Calculated properties

harmonic transition-state theory on RPBE//rev-vdW-DF2 gives the reaction Ti(N(CH3)2)2Cl2* → Ti(N(CH3)2)2Cl* + Cl* on Si-terminated C54-TiSi2(111) precovered with 8.8 Si per nm² (1.36 nm² cell) (remark: DFT didn't follow the whole path; may be too fast, as any rise to the separated fragments isn't counted; the reactant is unbound in this method, so this means little) a log10 of the forward rate constant in s⁻¹ (200 °C) of 11.3, a log10 of the forward rate constant in s⁻¹ (300 °C) of 11.7 and a log10 of the forward rate constant in s⁻¹ (400 °C) of 12.0.

LAK on r2SCAN geometries gives a Zn atom (bonded to 4 O at 1.92 to 2.01 Å) in non-crystalline Ga-Zn oxide of metal composition Ga:Zn = 1:1 (defect-free, quenched sample 6) (remark: such values missed their lab check; a learned potential made the glass) a quadrupole coupling C_Q of ⁶⁷Zn of -14.3 MHz.

transition-state theory on RPBE//r2SCAN+rVV10 predicts that the reaction O-AlMe2* + H2O2 → O-AlMe(OMe)* + H2O (oxidant's insertion; following O-H* + AlMe3 → O-AlMe2* + CH4; the grafted Al is bonded to one O and one OH of the surface) on α-cristobalite SiO₂(101) surface with 4.9 single silanol groups/nm² (1.63 nm² cell) (remark: not checked against measurements; a lower path may exist) has a log10 of the rate of crossing the barrier in s⁻¹ (from the gas at 1 Torr, per free site, 300 °C) of 4.8 and a log10 of the rate of crossing the barrier in s⁻¹ (from the gas at 1 Torr, per free site, 400 °C) of 4.7.

ωB97X-D3(BJ) gives the gas-phase ligand exchange MoOCl4 + Al(N(CH3)2)3 → MoO(N(CH3)2)Cl3 + Al(N(CH3)2)2Cl a Mo-N distance (new bond in the first product) of 1.86 Å, a Mo-N Mayer bond order (new bond in the first product) of 1.27, a Hirshfeld charge on the Mo in the first product of 0.80 e, a Al-Cl distance (new bond in the second product) of 2.10 Å, a Al-Cl Mayer bond order (new bond in the second product) of 1.13 and a Hirshfeld charge on the Al in the second product of 0.57 e.

HSE06 hybrid DFT predicts that the carbon-vacancy pair (C_N–V_N) in c-boron nitride (charge +1, spin 1/2, about Cs symmetry, nucleus: B with 4 N at 1.55 to 1.60 Å, 2.41 Å from the atom with the most spin) (remark: in a test radical the isotropic part was over 25% off the all-electron value) has a principal ¹¹B hyperfine value (smallest in size) of 4.53 MHz, a principal ¹¹B hyperfine value (middle in size) of 4.75 MHz, a principal ¹¹B hyperfine value (largest in size) of 7.34 MHz and a core-polarization part of the isotropic ¹¹B hyperfine coupling of -0.53 MHz.

r2SCAN+rVV10 on r2SCAN geometries predicts that one impact of a neutral 5 eV H atom on GaN(0001) with θ(Cl) = 3/4 ML, 1 ML being one per top Ga (incident along the normal, aimed at a point 0.1 Å from the highest Ga atom, on a line that passes 1.78 Å from Cl 1.8 Å above the top and 1.85 Å from Cl 1.8 Å above the top, slab at 0 K, at the moment of the greatest force on the projectile) (remark: not checked against measurements; one trajectory, not a mean) has a potential energy (relative to the slab at rest and the projectile far away) of 4.67 eV.

rev-vdW-DF2//r2SCAN+rVV10 predicts that the reaction Fe* + 2 HCl(g) + 2 PMe3(g) → FeCl2(PMe3)2(g) + H2(g) at the added Fe atom (originally bonded to 4 Fe) on (110) surface of iron with one adatom (1.44 nm² cell) (remark: not checked against measurements) has an overall reaction energy per atom removed of -2.43 eV.

r2SCAN meta-GGA predicts that a Si dangling bond backed by two O and one Si near the SiO₂/Si(001) interface (model 2) (0.9 Å into the amorphous SiO2 from interface 1, total charge 0, reaction: Si-H + H2S → Si-SH + H2) (remark: one path at one site in one model; only H's modes are counted; not checked against measurements) has a zero-point correction to the forward barrier (with hydrogen) of -0.115 eV, a zero-point correction to the forward barrier (with deuterium) of -0.081 eV, a zero-point correction to the reverse barrier (with hydrogen) of -0.084 eV, a zero-point correction to the reverse barrier (with deuterium) of -0.059 eV, a zero-point correction to the reaction energy (with hydrogen) of -0.031 eV and a zero-point correction to the reaction energy (with deuterium) of -0.022 eV.

rev-vdW-DF2 on r2SCAN+rVV10 geometries gives the reaction Si-CH3 + H2S → Si-SH + CH4 of one molecule with one Si-CH3 bond in hydrogenated amorphous silicon carbide (SiC:H) with 42% H (modelled as Si40C44H60) (at one 1.87 Å bond picked for a low transition state, with the attacked Si bonded to 1 H and 3 C, and the leaving C to 3 H and 1 Si at angles of 107°, 112° and 114° to the bond) (remark: barely checked against measurements; the glass is a bond-switching model; probably about 0.2 eV too low, to judge by coupled cluster on molecules) a transition-state energy (relative to the free gas and the empty glass) of 1.78 eV and an activation barrier (from the molecule's lowest state beside the bond) of 1.78 eV.

HSE06 hybrid DFT gives the carbon-zirconium pair (C_Al–Zr_Al) in alpha-alumina (space group R3̄c) (charge +1, spin 1/2, about C3 symmetry) (remark: this charge is never the stable one) a net spin on all the Al atoms of 0.04 electrons, a net spin on all the C atoms of 0.67 electrons, a net spin on all the O atoms of 0.28 electrons and a net spin on all the Zr atoms of 0.01 electrons.

r2SCAN meta-GGA gives Ge-doped tetragonal Hf₀.₇₅Zr₀.₂₅O₂ (P42/nmc) with 6.25% of the cation sites substituted (stress-free, one quasi-random Hf23Zr7Ge2O64 cell) (remark: not checked against measurements) a shortest edge of the pseudocubic cell of 5.058 Å, a middle edge of the pseudocubic cell of 5.063 Å and a longest edge of the pseudocubic cell of 5.221 Å.

r2SCAN meta-GGA predicts that vacancy-mediated rhenium diffusion in trimolybdenum silicide (space group Pm3̄n) (on Mo's site, paired with a vacancy of Mo) (remark: this method missed its lab check) has an activation energy of diffusion at a fixed vacancy concentration of 2.95 eV.